Li6NBr3 (Fm-3m)
functional: DFT-r2SCAN
energy of formation: -1.2 eV per atom

V2TaZrGe2 (P4mm)
functional: DFT-r2SCAN
interband ε2 (0.5 eV): 56
interband ε2 (0.75 eV): 54
interband ε2 (1 eV): 34
interband ε2 (1.25 eV): 31
interband ε2 (1.5 eV): 27
interband ε2 (2 eV): 24

PaKOS2 (P4/mmm)
functional: DFT-r2SCAN
electron density of states mass: 14 m_e
effective density of conduction states at 300 K: 1.3e+21 per cm³
distance to the next conduction band: 0.00 eV
hole mass: 0.62 m_e
hole density of states mass: 0.97 m_e
effective density of valence states at 300 K: 2.4e+19 per cm³

AlPbAtO6 (P312)
functional: DFT-HSE06
calculated least direct gap: 1.59 eV
calculated band gap with spin-orbit coupling: 1.31 eV
calculated least direct gap with spin-orbit coupling: 1.61 eV

Hf3Si2 (P4/mbm)
functional: DFT-r2SCAN
reflectance (450 nm): 44 %
reflectance (550 nm): 48 %
reflectance (633 nm): 49 %
reflectance (650 nm): 48 %

C8H7ClO2S (P21/c)
functional: r2SCAN+rVV10
field gradient Vzz (S): -25.2 ×10²¹ V/m²
field gradient's asymmetry (S): 0.72
quadrupole coupling size (S): 42.3 MHz
highest NQR line (S): 22.9 MHz
field gradient Vzz (Cl): 34.9 ×10²¹ V/m²
field gradient's asymmetry (Cl): 0.11

Ta2Zn3Al (P63/mmc)
functional: DFT-r2SCAN
electrons per atom (filled shells, Ta 5d): 4.4
band centre from the Fermi level (filled shells, Ta 5d): -1.72 eV
electrons per atom (filled shells, Zn 3d): 9.9
band centre from the Fermi level (filled shells, Zn 3d): -7.64 eV
electrons per atom (filled shells, Al 3p): 3.1
band centre from the Fermi level (filled shells, Al 3p): -3.72 eV

Pd3Mn (Fm-3m)
functional: DFT-r2SCAN
nearest neighbours (Mn–Pd): 2.70 Å
nearest neighbours (Pd–Pd): 2.70 Å